Calculated properties

rev-vdW-DF2//r2SCAN+rVV10 run on H-terminated Si(110) (one H per surface Si atom), etch step (*Si)(*SiH)2Si• + SF6(g) → (*Si)(*SiH)2SiF + SF5(g) (the dangling bond taking F from SF6), cell area 1.25 nm² (remark: not checked against measurements) finished: ΔE_ads prior to reaction (< 0 when bound) = -0.18 eV, reaction energy from separated reactants to separated products = -1.65 eV, ΔE (separated reactants → adsorbed products) = -1.94 eV, desorption energy E_des of the volatile product = 0.28 eV